Computed values

- gold indium gallium telluride Au2InGaTe4 (#82): r²SCAN+rVV10 volume 31.1 Å^3/atom
- Na2Nb2SeS3 (#156): r2SCAN volume 18.5 Å^3/atom